First-principles data

formula, case, theory, remark, result
"V_O with H and F added, near the amorphous Al2O3/amorphous InGaZnO4 interface", 0.4 Å into the amorphous Al2O3 from interface 2, DFT-r2SCAN, one site in one model; includes a wider rearrangement of the stack; an unsure charge correction; a lower structure may be missing; not checked against measurements, "defect passivation energy versus isolated H2 and F2 molecules, negative if exothermic, EF at mid-gap of amorphous InGaZnO4 -5.05 eV; passivation reaction energy (negative if exothermic) from HF (Fermi level at mid-gap of amorphous InGaZnO4) -2.23 eV"
"V_O with H and F added, near the amorphous SiO2/amorphous InGaZnO4 interface", 0.8 Å into the amorphous InGaZnO4 from interface 1, DFT-HSE06, one site in one model; a lower structure may be missing; not checked against measurements, "defect passivation energy versus isolated H2 and F2 molecules, negative if exothermic, EF at mid-gap of amorphous InGaZnO4 -4.98 eV; passivation reaction energy (negative if exothermic) from HF (Fermi level at mid-gap of amorphous InGaZnO4) -2.08 eV"
"V_O with H and F added, near the amorphous HfO2/amorphous In3GaZn2O8 interface", 0.5 Å into the amorphous In3GaZn2O8 from interface 1, DFT-r2SCAN, one site in one model; a lower structure may be missing; not checked against measurements, "defect passivation energy versus isolated H2 and F2 molecules, negative if exothermic, EF at mid-gap of amorphous In3GaZn2O8 -5.54 eV; passivation reaction energy (negative if exothermic) from HF (Fermi level at mid-gap of amorphous In3GaZn2O8) -2.72 eV"